crystal	space group	case	method	result
TaTiWMo5	P42/mmc	-	DFT-PBEsol	E_f -0.13 eV/atom
Sn3Cu2Au (11-20)	R-3	thickness t = 7.3 Å	HSEsol	computed band gap 0.00 eV